r²SCAN+rVV10 predicts that the reaction HfCl4 → HfCl3* + Cl* (dissociative adsorption) on bare GaN(10-10) surface (surface supercell of 0.99 nm²) has a d(Hf–N) at the TS (bond formed) of 2.14 Å, a d(Cl–Ga) at the TS (bond formed) of 2.18 Å, a d(Hf–Cl) at the TS (bond cleaved) of 3.45 Å and a lower bound on ν_imag at the transition state of 50 cm-1.

transition-state theory on rev-vdW-DF2//r²SCAN+rVV10 gives the ligand transfer O* + NbCl5 → O-NbCl4* + Cl*, which hands Cl to a top Zn atom (originally bonded to 3 O) on adsorbate-free wurtzite ZnO(10-10) (cell area 1.34 nm²) (remark: not checked against measurements; a higher saddle may lie on the way) a log10 k (k in s⁻¹) at 150 °C, starting from the adsorbed state of 10.5, a log10 k (k in s⁻¹) at 250 °C, starting from the adsorbed state of 11.0 and a log10 k (k in s⁻¹) at 350 °C, starting from the adsorbed state of 11.3.

r²SCAN gives V_O near the interface of orthorhombic Hf0.5Zr0.5O2 with its (100) face on amorphous SiO2 (3.0 Å into the orthorhombic Hf0.5Zr0.5O2 layer from interface 2, coordinated by 2 Hf plus 1 Zr) (remark: one site in one model; the same calculation in HSE06 missed its lab check) a thermodynamic transition level (+2/+1) with respect to the valence band maximum of orthorhombic Hf0.5Zr0.5O2 of 3.42 eV.

ωB97M-V//ωB97X-D3(BJ) gives gaseous Mo(NtBu)Me2 (name: (tert-butylimido)dimethylmolybdenum) (remark: the singlet is spin-contaminated, so the true gap may differ much) a ΔE(triplet → singlet) excluding zero-point energy of 0.26 eV.

r²SCAN+rVV10 predicts that perovskite NaTaO3 ((001) film at -3% biaxial strain, space group Pna21, pseudocubic axes a ≤ b) (remark: not checked against measurements) has a mean polar off-centring of tantalum along the a axis of 0.000 Å, an average polar displacement of Ta along b of 0.000 Å and an average polar displacement of Ta along c of 0.068 Å.

ωB97X-D3(BJ) gives the product complex of the gas-phase ligand exchange Cu(acac)2 + AlH(CH3)2 → CuH(acac) + Al(acac)(CH3)2 (doublet; acac: acetylacetonate) an Al–O distance (bond formed in the reaction) of 1.91 Å and an Al-O Mayer bond order (bond formed by the reaction) of 1.04.

r²SCAN ΔSCF on r²SCAN+rVV10 geometries predicts that a Sn atom (in C6H19N3Sn; bonded to 3 N, and to Si of the surface) of reacted Sn(NMe2)4 (split into C6H19N3Sn (with H from the slab, on Si) and C2H6N (on Si)) on Si(100)-(2×1) with one OH and one H coadsorbed on each dimer in a non-alternating arrangement along the row (surface concentration Γ = 0.85 nm⁻²) (remark: its lab check passed, but had no case like this; its calibration, in a metal, may not carry over; other products may be lower) has a BE(Sn 3d5/2) relative to E_vac of the surface prior to adsorption (single-line experimental calibration) of 491.10 eV.

r²SCAN + T-matrix and Boltzmann transport gives H on C's site in 3C-SiC (space group F-43m) (charge +3, no free-carrier scattering, 1e20 defects/cm³) (remark: this method missed its lab check on dopants that give free carriers; the defect's scattering is probably a little low; rough, as an atom is too loosely held to be harmonic) a lattice contribution to thermal conductivity at 300 K including boundary scattering with L_b = 20 nm of 28.4 W/m·K, a lattice contribution to thermal conductivity at 300 K including boundary scattering with L_b = 100 nm of 56.9 W/m·K and a lattice contribution to thermal conductivity at 300 K including boundary scattering with L_b = 1000 nm of 85.0 W/m·K.

DD-r²SCAN gives selenium replacing oxygen (Se_O) in m-hafnium(IV) oxide (3-fold Hf-coordinated O site, mean distance 2.08 Å, total magnetic moment 0 μB for q = +2 and 1 μB for q = +1) (remark: it has rearranged away from the named sites; a lower electronic state was found; one charge is never the lowest (negative U); the host also self-traps holes; such values missed their lab check) a PL band width W(0 K) for hole capture by the +1 state of 0.51 eV.

PBEsol molecular dynamics gives one impact of a neutral 15 eV Ar atom on MoS2 in the monolayer limit (incident along the normal, on a line that passes 1.44 Å from S at the top and 1.89 Å from S at the top, slab at 0 K) (remark: not checked against measurements; one trajectory, not a mean) a depth of the lowest point of the Ar trajectory below the topmost target atom (negative above it) of -0.40 Å and a greatest recoil energy of any of the slab's atoms of 2.05 eV.

PW6B95-D3(BJ)//ωB97X-D3(BJ) gives the gas-phase reaction HfCpCl3 + cyclo[NHSiH2NHSiH2] → Hf(cyclo[NSiH2NHSiH2])Cl3 + CpH (second reactant: a molecular model of a silazane ring of two Si; surface modeled: silicon nitride) (remark: not checked against measurements; a structure keeps a stray imaginary mode) a heat of reaction ΔH at 298 K of 70.9 kJ mol⁻¹.

optB88-vdW//rev-vdW-DF2 predicts that the elementary step cyclo[C(CH2CH3)(SiH3)CHCHCHCH]* → cyclo[C(CH2CH3)(SiH2)CHCHCHCH]* + H* on the Ni/Si-terminated NiSi(111) surface (remark: the same calculation in rev-vdW-DF2 missed its lab check; no saddle, as the path falls straight to the products) has a ΔE_max of the proposed path vs. adsorbed reactant of 0.29 eV and a highest energy on the proposed pathway, relative to the vapor-phase reactant of -1.42 eV.

RPBE//rev-vdW-DF2 gives the surface reaction MoO(HCl)(NH2)Cl(ads) → MoO(NH2)Cl(ads) + HCl(ads) on Mo/N-terminated β-Mo2N(001) (remark: this method puts whole depositions too far uphill) a ΔE of reaction with adsorbates at infinite separation of -0.08 eV.

rev-vdW-DF2 gives an R-type BN bilayer whose stacking order changes from Ab Bc to Ab Ca as one layer slides over the other (anion sites in capitals, lowest plane first, at a biaxial strain of +1%) (remark: not checked against measurements) a lattice constant set equal to that of the correspondingly strained monolayer of 2.534 Å, a change in the electrostatic potential offset (upper vacuum plateau minus lower) of -280.3 mV, a 2D switchable OOP polarization (half the absolute change in dipole moment per area) of 1.241 pC/m, a monolayer 2D elastic constant C11 of 271.8 N/m and a monolayer 2D elastic constant C12 of 52.4 N/m.

RPBE//rev-vdW-DF2 predicts that the step from cyclo[C(CH)CHCHCHCHCH]* and O* (initial state) to cyclo[C(C)CHCHCHCHCH]* and OH* (final state) on the Mo(110) facet has an activation barrier from reactants adsorbed at infinite separation of 1.35 eV.

transition-state theory on r²SCAN+rVV10 gives the reaction O-[C4H12NSi]* + MoCl5 → O-MoCl4* + [C4H12NSi]Cl at a full inhibitor layer of bis(dimethylamino)dimethylsilane (bound by SiMe2(NMe2)2 + H* → SiC4H12N* + C2H7N; 2.1 per nm²) on non-crystalline SiO2 with 4.1 surface OH groups per square nanometer (supercell area 1.45 nm², p_gas = 10 Pa) (remark: not checked against measurements; one patch of a glass that a learned potential made; the slab has a lower form; with estimated vibrations) a log10(ν / s⁻¹) of the reaction out of the adsorbed state at 400 °C of 13.2 and a log10 of the rate constant from the adsorbed state in s⁻¹ at 400 °C of -5.9.